Simulation summary

formula & space group & case & method & remark & result \\
\hline
TaNbS4 & P-3m1 & periodic 2/2 multilayer & r²SCAN+D3(BJ) & - & electronic density of states near the Fermi level (within about 0.4 eV) 0.650 states/eV per atom \\
PdPtAuZn & P4/mmm & periodic 2/2 multilayer & r²SCAN & - & electronic density of states near the Fermi level (within about 0.4 eV) 0.578 states/eV per atom \\
Sn2MoWO8 & Imm2 & periodic 1/1 multilayer & BEEF-vdW & - & electronic density of states near the Fermi level (within about 0.4 eV) 0.168 states/eV per atom; degree of spin polarisation around EF 48.97 %; maximum local spin moment 2.245 Bohr magnetons \\
ScAlTe2 & P-3m1 & periodic 4/4 multilayer & WC & - & electronic density of states near the Fermi level (within about 0.4 eV) 0.515 states/eV per atom \\
SrNi2GaSi & P4/nmm & - & PBEsol & - & electronic density of states near the Fermi level (within about 0.4 eV) 0.679 states/eV per atom \\
Hf2Ti2Fe3Ir & P4mm & periodic 2/2 multilayer & LDA & doubtful: the cells may be in different spin or electronic states, so their differences needn't come from the stated change & electronic density of states near the Fermi level (within about 0.4 eV) 0.739 states/eV per atom; maximum local spin moment 0.000 Bohr magnetons \\
TaTi & P-6m2 & 1 + 1 superlattice & LDA & - & electronic density of states near the Fermi level (within about 0.4 eV) 1.372 states/eV per atom \\
Ba2Co3Rh3Pb4 & P6/mmm & 1 + 1 superlattice & LDA & doubtful & electronic density of states near the Fermi level (within about 0.4 eV) 0.973 states/eV per atom; degree of spin polarisation around EF -30.92 %; maximum local spin moment 0.406 Bohr magnetons \\
AlGaTe2 & P4/nmm & periodic 2/2 multilayer & LDA & - & electronic density of states near the Fermi level (within about 0.4 eV) 0.412 states/eV per atom \\
V2RuPt & Pmmm & periodic 1/1 multilayer & LDA & - & electronic density of states near the Fermi level (within about 0.4 eV) 1.140 states/eV per atom \\
Mg2TaPd3 & P4/mmm & - & r²SCAN & - & electronic density of states near the Fermi level (within about 0.4 eV) 0.434 states/eV per atom \\
TiTaRuNi3 & R3m & - & BEEF-vdW & - & electronic density of states near the Fermi level (within about 0.4 eV) 1.245 states/eV per atom \\
CaF2-type NiSi2 & - & - & LDA & - & electronic density of states near the Fermi level (within about 0.4 eV) 0.291 states/eV per atom; Hill-averaged shear modulus GH 55.66 GPa; Young's modulus E in the Hill approximation 149.9 GPa; single-crystal elastic constant C11 206.1 GPa; single-crystal elastic constant C12 141.6 GPa; single-crystal elastic constant C44 80.18 GPa \\
HfZrCN & P-6m2 & periodic 2/2 multilayer & r²SCAN-L & - & electronic density of states near the Fermi level (within about 0.4 eV) 0.292 states/eV per atom \\
ZrPdPtSi2 & I-4m2 & - & BEEF-vdW & - & electronic density of states near the Fermi level (within about 0.4 eV) 0.541 states/eV per atom \\
RhAuCd2In2 & P4mm & 3 + 3 superlattice & HSE06 & - & electronic density of states near the Fermi level (within about 0.4 eV) 0.374 states/eV per atom \\